amorphous SiO2 with 4.1 OH per nm², bis(ethylcyclopentadienyl)ruthenium adsorbed on a full inhibitor layer of (diethylamino)trimethylsilane (bound by SiMe3(NEt2) + H* → SiC3H9* + C4H11N; 2.8 per nm²), less one molecule per cell,, 1.45 nm² cell by transition-state theory on optB88-vdW//r2SCAN+rVV10 (remark: not checked against measurements; one patch of a glass that a learned potential made; the slab has a lower form; with estimated vibrations) => Arrhenius activation energy of molecular desorption (250 °C) 0.99 eV, log10 of the rate constant of molecular desorption in s⁻¹ (150 °C) 6.5, log10 of the rate constant of molecular desorption in s⁻¹ (250 °C) 8.8, log10 of the rate constant of molecular desorption in s⁻¹ (350 °C) 10.3